Computed values

reaction Ru(PhEt)(chd)* → Ru(cyclo[CH2CHCHCHCHCH])(PhEt)* + H* on Ru(10-15) precovered with 5.9 CO per nm², 1.69 nm² cell, PhEt: ethylbenzene, chd: 1,3-cyclohexadiene by harmonic transition-state theory on rev-vdW-DF2 (remark: this method missed its lab check on clean surfaces' barriers; may be too fast, as any rise to the separated fragments isn't counted) → log10 of the reactive sticking probability at 300 °C, assuming no blocking by the layer 0.0
surface reaction MoCl$_{5}$_ads → MoCl$_{4}$_ads + Cl_ads on Mo(110) with 14.3 × 10¹⁴ cm⁻² of preadsorbed Al, lateral cell area: 1.12 nm² by harmonic transition-state theory on rev-vdW-DF2 (remark: this method missed its lab check on clean surfaces' barriers; may be too fast, as any rise to the separated fragments isn't counted) → log10 of the probability of reaction per surface impingement from the gas at 300 °C 0.0
splitting of adsorbed CO into adsorbed carbon and oxygen atoms on the rhodium (211) surface already carrying 5.6 carbon atoms per square nanometer, lateral cell area: 1.07 nm² by harmonic transition-state theory on RPBE//rev-vdW-DF2 (remark: the layer has a lower arrangement that the search missed; the layer rearranges into a lower form than its reference) → log10 of the reactive sticking probability at 300 °C, assuming no blocking by the layer -15.2
the reaction NH3* → NH2* + H* on Ir(111) precovered with 2.9 PF3 per nm², 1.03 nm² cell by harmonic transition-state theory on rev-vdW-DF2 (remark: this method missed its lab check on clean surfaces' barriers; any barrier to entering the layer is left out) → log10 of the reactive sticking probability at 300 °C, assuming no blocking by the layer -2.4